Calculated properties

crystal, symmetry, functional, remark, result
Ba2V3O9, P21, PET-OMat-S (machine-learned potential), without LO-TO splitting, highest Γ-point phonon frequency 889 cm^-1
Mg2CdZnSe4, No. 160, MS0, -, cell volume per atom 26.1 A^3/atom
Mg2InAl3O8, No. 166, PBEsol, -, electron band mass 0.34 m₀
ZnCd2Se3, No. 9, PBEsol, doubtful, static ε_r 11.3